Calculated properties

We ran r2SCAN meta-GGA on Bi₂WO₆ [C2/m] and found that its shortest distance from Bi to its first shell of neighbours is 2.294 Å and its longest distance from Bi to its first shell of neighbours is 2.719 Å.
When Bi₂Te₃O₁₀ [C2/c] is calculated with r2SCAN meta-GGA, the shortest distance from Bi to its first shell of neighbours is 2.212 Å and the longest distance from Bi to its first shell of neighbours is 2.596 Å.